{"formula": "Ni2PtIrZr4Ge8", "sg": "Cm", "xc": "MACE-MPA-0 (machine-learned potential)", "polycrystalline shear modulus in the Voigt-Reuss-Hill approximation [GPa]": 37.10, "Hill-averaged Young's modulus [GPa]": 98.67, "largest normal-mode wavenumber at the simulation cell's Brillouin-zone center [cm⁻¹]": 212.2, "enthalpy of mixing ΔH_mix from the Pm end members Zr2PtNiGe4 and Zr2IrNiGe4 [meV atom⁻¹]": -0.611, "νH": 0.330, "longitudinal wave velocity of the polycrystalline aggregate [km s⁻¹]": 4.155}